First-principles data

According to PET-MAD-S 1.6+D3(BJ) (machine-learned potential), W2MoSi6 (space group C222) has a V/N of 13.0 Å³ per atom.
According to DFT (LDA), the orthorhombic YScInN3(010) surface (space group Imm2, no. 44) (7.0 Å film) has an E_vac − E_CBM of 3.09 eV.
According to LAK, Ga on the Ta site (Ga_Ta) (site 2 of 2) in hexagonal tantalum carbide (TaC) (space group P6_3mc, no. 186) (1 in 16) (remark: doubtful: it includes the strain energy of another functional's geometry) has a substitution energy E_sub of 2.00 eV.
According to vdW-DF2, orthorhombic NiFe (space group Pmma, no. 51) has a density of states N(E) averaged over approximately EF ± 0.2 eV of 0.849 states/eV per atom, an average band velocity magnitude at EF of 3.150 10⁵ m/s, a near-EF spin polarization of -65.98 % and a largest single-site spin moment (m_max) of 2.608 Bohr magnetons. In the lab, Fe0.5Ni0.5 (alloy, Fm-3m) shows an ordered moment of 2.6 μB (for Fe, neutron diffraction and magnetometry).
At the DFT-PBE level, Li substituting for Mg (site 2 of 3) in MgCd (space group P3m1) (8.33% Li) shows a density of states N(E) averaged over approximately EF ± 0.4 eV of 0.370 states/eV per atom.
At the BLYP level, a film, in (110) orientation, of aluminum arsenide (AlAs) (about 8 Å thick) shows an E_vac − E_CBM of 3.88 eV.
At the AM05 level, orthorhombic ZrTi2TaVN5 (space group Imm2, no. 44) (remark: doubtful: the cell and its end members may not have kept one structure) shows a ΔE_mix vs. Immm ZrTi2V2N5 and Immm ZrTi2Ta2N5 of -5.796 meV per atom.
At the HSE06@PBE level, the orthorhombic ZrSi3O8(100) surface (space group Cmmm, no. 65) (9.1 Å film) shows a computed direct gap Eg,dir of 3.915 eV.
At the DFT-PBEsol level, the (010) surface of Ni2GeSi (space group Pmc21) (17.3 Å film) (remark: doubtful: it includes the strain energy of another functional's geometry) shows a specific surface energy of 2.22 J/m².
At the DFT-r2SCAN level, MnCoP (space group Pnma) shows a net spin moment of 1.03 μB/atom. Experiment gives it a saturation moment per atom of 1 μB (approximate).
At the DFT-PBEsol level, NiRuSi4 (space group P4/mmm) shows a density of states N(E) averaged over approximately EF ± 0.4 eV of 0.336 states/eV per atom.
According to PET-OMat-S (machine-learned potential), the (110) face of tetragonal molybdenum monoarsenide (MoAs) (space group I4_1md, no. 109) (8.2 Å film) has a specific surface energy of 1.50 J/m².
According to DFT-PBE, Cu2InAlO4 (space group Pnnm) has a computed bandgap energy of 0.99 eV.
According to DFT-r2SCAN, Al substituting for Cd in CdCr2Se4 (space group I41/amd) (1 in 4) (remark: doubtful: the moment doesn't fit the electron count, so bands are partly filled on this k-mesh) has a net spin magnetisation per cell of 24.89 Bohr magnetons and a largest single-site spin moment (m_max) of 3.264 Bohr magnetons.
At the WC level, the Ni3Sn-type lanthanum trialuminide(0001) surface (9.2 Å film) (remark: doubtful: it includes the strain energy of another functional's geometry) shows a specific surface energy of 1.24 J/m².
At the DFT-r2SCAN level, the rhombohedral Sn4As3(10-11) surface (space group R-3m, no. 166) (10.6 Å film) (remark: doubtful: it includes the strain energy of another functional's geometry) shows a specific surface energy of 0.49 J/m².